Computed values

1. OH-terminated amorphous InGaZnO₄ (6.9 OH nm⁻²), adsorbed product of the step O-AlCl2* + H2O → O-AlCl(OH)* + HCl (earlier: AlCl3 monomer binds at O-H and loses Cl as HCl), surface coverage 0.86 nm⁻²: r²SCAN on r²SCAN+rVV10 geometries (remark: one small patch, and a learned potential made the glass; the surface is metastable, as it has a lower form; the product may have lower forms) ΔE_vac (adsorbate-covered minus adsorbate-free surface) 1.02 eV